Experimentally, unstrained La2NiO4 (phase not stated) has an ordered moment of 1.68 μB (for Ni, neutron diffraction). When La2NiO4 [I4/mmm] (+1.5% uniaxial strain along [001]) is calculated with r2SCAN (remark: not the ground state), the density of states within about 0.2 eV of the Fermi level is 0.053 states/eV per atom, the spin polarisation near the Fermi level is 10.88 %, the largest spin moment on one atom is 1.654 μB, the energy relative to the unstrained cell is 1.973 meV/atom and the uniaxial stress, positive in tension is 3.148 GPa.
When InGaPSb [P2221] is calculated with optPBE-vdW, the energy of formation is -0.15 eV/atom.